{"formula": "SrAl2Sb2O7", "sg": "R32", "xc": "diffusion Monte Carlo on cohesion (with LDA's fixed nodes, against r2SCAN)", "correction by diffusion Monte Carlo to the cohesive energy [eV per atom]": 0.02}
{"formula": "Be4N2Se", "sg": "Fd-3m", "xc": "diffusion Monte Carlo on cohesion (with LDA's fixed nodes, against r2SCAN)", "correction by diffusion Monte Carlo to the cohesive energy [eV per atom]": -0.22}
{"formula": "rock-salt SrTe", "sg": "Fm-3m", "xc": "diffusion Monte Carlo on cohesion (with LDA's fixed nodes, against r2SCAN)", "correction by diffusion Monte Carlo to the cohesive energy [eV per atom]": 0.00}
{"formula": "rock-salt CaTe", "sg": "Fm-3m", "xc": "diffusion Monte Carlo on cohesion (with LDA's fixed nodes, against r2SCAN)", "correction by diffusion Monte Carlo to the cohesive energy [eV per atom]": -0.06}